Crystal	Symmetry	Case	Theory	Remark	Surface energy per unit area [J/m^2]
(0001) Ba1 K2 Te2 surface	No. 164	-	r²SCAN+rVV10	-	0.19
(111) MgCu2-type BaRh₂ surface	-	alternative termination	DFT-PBE	-	0.77
CsInBr2	Cmcm	(010) surface	r²SCAN+rVV10	-	0.14
(101̄1) Au1 Cd1 Pt2 surface	No. 166	-	DFT-PBE	-	0.77
(310) Hf1 Zr2 surface	No. 12	-	DFT (r2SCAN)	-	1.81
(101̄1) Be2 Mg1 N2 surface	No. 164	-	r²SCAN+rVV10	-	1.43
(001) ThCr2Si2-type LuIr₂Si₂ surface	-	-	r²SCAN+rVV10	-	1.99
(0001) Cs2 Hg5 Pd3 surface	No. 166	-	DFT (r2SCAN)	-	0.07
TiPtH	P4/nmm	(001) surface	DFT (r2SCAN)	-	1.32
(111) In3 Lu1 surface	No. 221	-	DFT-PBE	-	0.60
(100) rock-salt ZrS surface	No. 225	-	DFT-PBE	-	0.18
(100) Ir1 La2 Sn1 surface	No. 139	-	r²SCAN+rVV10	-	0.24
(211) Ac1 Te1 surface	No. 221	-	DFT-PBE	-	0.60
(001) As2 Ni2 Ra1 surface	No. 139	without spin polarization	DFT (r2SCAN)	-	0.70
(010) Li1 Mg1 Pd1 surface	No. 65	-	DFT (r2SCAN)	-	0.73
(101) Ag1 Ca1 Sb1 surface	No. 62	-	DFT-PBE	-	0.63
(112) Ge2 Ni2 Th1 surface	No. 139	without spin polarization	r²SCAN+rVV10	-	1.80
(101̄4) alpha-LiAlO₂ surface	-	-	r²SCAN+rVV10	-	1.30
(010) Li2 O5 Si2 surface	No. 37	-	r²SCAN+rVV10	-	0.60
CaMo6S8	R-3	(21-31) surface	DFT (r2SCAN)	perhaps lowered by a distortion	0.60
CsTiPt5Pb2	P4/mmm	(001) surface	r²SCAN+rVV10	-	0.38
(001) Ba1 Pt1 Zn1 surface	No. 129	-	r²SCAN+rVV10	-	0.39
(011) F6 Na3 Rh1 surface	No. 14	-	r²SCAN+rVV10	-	0.65
(001) Ba2 Bi1 surface	No. 139	-	DFT-PBE	-	0.30